First-principles data

With r2SCAN, we obtain for Au2RuO6 (P-4n2) a formation enthalpy of -0.40 eV atom⁻¹.

With r2SCAN, we obtain for Ta7C (C2/m, #12) a formation enthalpy of -0.22 eV atom⁻¹.

Calculations on HfNi6Si (P4/mmm, #123) with r2SCAN yield a formation enthalpy of -0.45 eV atom⁻¹.

With r2SCAN, we obtain for Al4GeC2 (Pnma) a formation enthalpy of 0.02 eV atom⁻¹.